{"formula": "TiFe2Si", "sg": "Fm-3m", "xc": "HSE", "lowest zone-center optical phonon frequency (negative if imaginary) [cm-1]": 323.2}
{"formula": "ordered W0.375Mo0.625", "sg": "Im-3m, cubic", "xc": "LDA (VWN)", "DOS within ~0.2 eV of E_F [states/eV per atom]": 0.575}
{"formula": "LiO2", "sg": "Immm", "xc": "r²SCAN", "a [Å]": 3.803, "unit-cell parameter b [Å]": 4.905, "c-axis length [Å]": 5.808, "crystal density [g/cm^3]": 2.387, "mean nearest-neighbour (NN) spacing [Å]": 1.597}
{"formula": "Cd5SSe4", "sg": "I-4m2", "xc": "Stillinger-Weber (force field)", "lowest zone-center optical phonon frequency (negative if imaginary) [cm-1]": 55.79}
{"formula": "β-BeO", "case": "-1.2% biaxial strain in the (001) plane", "xc": "HSE06+BSE", "lowest direct exciton binding energy [eV]": 0.740, "photon energy of the first optically allowed exciton resonance [eV]": 8.614, "n(589 nm) with excitonic effects": 1.753, "experimental value": "unstrained BeO (bromellite, P63mc): refractive index 1.725; unstrained BeO (wurtzite, P63mc): exciton binding energy 175 meV, or 0.175 eV"}
{"formula": "Zr3Sn", "sg": "Cmcm", "case": "on the lattice of Ti3Sn", "xc": "r²SCAN", "lowest zone-center optical phonon frequency (negative if imaginary) [cm-1]": 95.50}
{"formula": "BaZnGa", "sg": "P63/mmc", "xc": "GGA-PBEsol", "C33 [GPa]": 56.79, "C44 [GPa]": 13.56, "direction-averaged ω_p [eV]": 4.451, "unscreened plasma energy in the basal plane [eV]": 5.120, "bare c-axis plasma frequency ω_p,c [eV]": 2.647, "direction-averaged ρλ [10⁻¹⁶ Ω m²]": 13.66}
{"formula": "CaNi4O8", "sg": "R-3m, rhombohedral", "case": "+1.5% biaxial strain in the (0001) plane", "xc": "r²SCAN", "average volume per atom [Å^3/atom]": 12}
{"formula": "B3N2P", "sg": "Imm2, orthorhombic", "xc": "GFN1-xTB (tight binding)", "average volume per atom [Å^3/atom]": 8}
{"formula": "CaAuCuGe2", "sg": "I-4m2", "xc": "r²SCAN", "phonon-limited in-plane resistivity ρ_ab at 300 K [μΩ-cm]": 21.50, "ρ_c (phonon-limited, 300 K) [μΩ-cm]": 11.98, "electron-phonon coupling constant λ": 0.480, "mean free path l_e of conduction electrons at 300 K [nm]": 8.324}
{"formula": "Mg2HgZnS4", "sg": "P-4m2", "xc": "r²SCAN", "remark": "without LO-TO splitting", "highest-frequency Γ mode without LO–TO splitting [cm-1]": 402}
{"formula": "ordered MgSiP0.5Sb1.5", "sg": "C2, monoclinic", "xc": "HSE", "calculated band gap [eV]": 1.4}
{"formula": "ordered Si0.5Ge0.3Sn0.2", "sg": "R3m, rhombohedral", "case": "at 2 GPa", "xc": "GGA-PBEsol", "lowest zone-center optical phonon frequency (negative if imaginary) [cm-1]": 37.24}
{"formula": "Cu2ZnBr4", "sg": "P-42m, tetragonal", "xc": "GGA-PBEsol", "average volume per atom [Å^3/atom]": 24}
{"formula": "HgHf2Ti", "sg": "P4/mmm", "xc": "HSE", "DOS within ~0.2 eV of E_F [states/eV per atom]": 0.661, "Fermi-surface average of v_F [10⁵ m/s]": 3.045}
{"formula": "RbAuH2I4", "sg": "I222, orthorhombic", "xc": "HSE", "lowest zone-center optical phonon frequency (negative if imaginary) [cm-1]": -76.04}
{"formula": "MgCaO2", "sg": "Pmmn, orthorhombic", "xc": "GGA-PBEsol", "shear modulus (VRH average) [GPa]": 89.39, "aggregate Young's modulus Y (VRH) [GPa]": 218.9, "ν_VRH": 0.225, "longitudinal sound velocity v_l (polycrystalline) [km s⁻¹]": 8.512, "speed of sound (shear waves, polycrystal) [km s⁻¹]": 5.074}
{"formula": "MgZn2SeTe2", "sg": "P3m1, trigonal", "case": "+3.6% uniaxial strain along [0001]", "xc": "LDA", "average volume per atom [Å^3/atom]": 27}
{"formula": "AgGaP2S6", "sg": "C2", "xc": "optB88-vdW", "bulk elastic modulus [GPa]": 34}
{"formula": "TaPt", "sg": "Pmma, orthorhombic", "xc": "r²SCAN", "crystal density [g/cm^3]": 19.23, "mean nearest-neighbour (NN) spacing [Å]": 2.789, "a [Å]": 4.649, "unit-cell parameter b [Å]": 2.789, "c-axis length [Å]": 5.009, "mean distance d_avg of the 12 nearest atoms from the Ta site [Å]": 2.846}
{"formula": "MoGe", "sg": "P213, cubic", "xc": "r²SCAN", "DOS within ~0.2 eV of E_F [states/eV per atom]": 0.693}
{"formula": "ordered Al1.5Ga0.5NAs", "sg": "Cmm2, orthorhombic", "xc": "vdW-DF-cx", "DOS within ~0.4 eV of E_F [states/eV per atom]": 0.166}
{"formula": "InAl3PSb3", "sg": "R3m", "xc": "PBEsol+D3(BJ)", "m_h* (harmonic average over directions) [m_0]": 0.164}
{"formula": "Sc3S2", "sg": "R-3m", "xc": "LDA", "DOS within ~0.2 eV of E_F [states/eV per atom]": 0.941, "shear modulus (VRH average) [GPa]": 50.11, "aggregate Young's modulus Y (VRH) [GPa]": 128.4, "C11 [GPa]": 175.3, "C12 [GPa]": 40.60, "C13 [GPa]": 70.82}